crystal; symmetry; method; remark; energy above competing phases [meV/atom]
Y₂FeCrO₆; P2₁/c; r2SCAN+U; -; 3
PtPS; Pbcn; HSE06+D3; with spin-orbit coupling; 33
CdAlBiTe; R3m; HSE06+D3; with spin-orbit coupling; 57
stannite Cu₂CdSnTe₄; -; HSE06; -; -8
Bi₁₇Sc₆SbO₃₆; P1; r2SCANh; with spin-orbit coupling; 87
Li16Tl15Zn16AuS32; P1; r2SCANh; with spin-orbit coupling; 66
LaPt₃As; P4/nmm; r2SCAN+rVV10; with spin-orbit coupling; 41
BiInO₄; Cmmm; HSE06; with spin-orbit coupling; 66
SrPt₄Bi₁₂; Im3̄; r2SCAN+rVV10; with spin-orbit coupling; 61
Zn7IrO4(O2)6; P1; r2SCAN; with spin-orbit coupling; 273
Mg3IrO6; R-3; r2SCAN; with spin-orbit coupling; 32
AgCuHgGeS₄; I4̄; r2SCAN; -; -1